Compound; System; Theory; Shortest bond from adsorbate H to surface Rh [Å]
adsorbed hydrogen atom on a rhodium (111) surface already bearing 1.9 acetylacetonate groups per square nanometer; 1.57 nm² cell, acac: acetylacetonate; rev-vdW-DF2; 1.83